* zinc-blende aluminum arsenide (space group F-43m, #216), oxygen–hydrogen complex (O_As–H_i), Cs-symmetric defect, net charge 0: HSE06 at r2SCAN's lattice (remark: further local modes may be missing) bond length H-Al (the shortest at the defect, 64-site cell, one k-point) 1.682 Å, mean distance from O to 2 Al neighbours (for the defect's O, 64-site cell, one k-point) 1.875 Å
* theta-alumina, fluorine–hydrogen complex (F_O–H_i), q = 0, 3-coordinate O site, point group C1: RPBE at r2SCAN's lattice bond length H-Al (the shortest at the defect) 1.603 Å, mean distance from F to 2 Al neighbours (for the defect's F) 1.902 Å